At the r2SCAN with spin-orbit coupling level, InBiSe2S [No. 160] shows a fraction of the CBM spin texture along a single axis (r2SCAN) of 50 %, a r2SCAN spin splitting at the conduction band minimum of 104 meV, a fraction of the valence-band-edge spin texture along a single axis (r2SCAN) of 50 %, a valence-band-edge spin splitting calculated with r²SCAN of 126 meV and a linear-in-k spin-splitting parameter of the conduction band edge from r²SCAN of 1.43 eV Å. At the HSE06 hybrid DFT level, SnSb2Te4 [No. 166] shows a calculated electronic band gap of 0.28 eV.